compound  case  theory  remark  result
monoclinic (P21/c) ZrO2 with Ni on 3.12% of the cation sites and compensating vacancies on 1.56% of the O sites  stress-free, one quasi-random Zr31NiO63 cell  r2SCAN+rVV10  -  monoclinic angle 99.2 deg; cell volume normalized per cation site 35.05 Å^3; total spin moment of the supercell, FM-initialized 2 Bohr magnetons
P21/c ZrO2 co-doped with 6.25% Al and 3.12% Ge on the cation sublattice, charge-compensated by vacancies on 1.56% of O sites  stress-free, Zr29Al2GeO63 SQS supercell, one configuration  r2SCAN+rVV10  -  monoclinic angle 98.8 deg; cell volume normalized per cation site 34.62 Å^3
monoclinic (P21/c) Hf0.5Zr0.5O2 with Ba on 3.12% of the cation sites and compensating vacancies on 1.56% of the O sites  stress-free, one quasi-random Zr16Hf15BaO63 cell  r2SCAN+rVV10  -  monoclinic angle 98.9 deg; cell volume normalized per cation site 34.88 Å^3
m-phase ZrO2 (space group P21/c) with 12.5% Si on the cation sublattice in a clustered, adjacent-site configuration  Zr28Si4O64 supercell, zero stress  r2SCAN+rVV10  the monoclinic phase is strongly distorted  monoclinic angle 97.6 deg; cell volume normalized per cation site 34.56 Å^3